Simulation summary

Within r2SCAN, an H atom (no metal; nearest O at 2.31 and 2.46 Å) with the most spin in its sphere at an O vacancy with two H 3.8 and 4.0 Å away (charge +1; as unbonded H and H on metal; the missing O was bonded to 3 Ga; the metals nearest to the vacant site are Ga at 1.7 Å, Ga at 2.1 Å, Ga at 2.5 Å, Ga at 3.0 Å and Ga at 3.4 Å) in amorphous GaZnO_x (Ga/Zn = 5/1) (remark: a learned potential made the glass; this form is never the stable one in HSE06) is found to have an atomic s spin population ρs in the PAW sphere of 0.334 electrons.